Computed values

ceria (cerium dioxide) in #225, biaxially strained by +1% in the (111) plane
functional: HSE
lowest q = 0 optical phonon frequency ν_opt (minus sign if imaginary): 260.0 cm⁻¹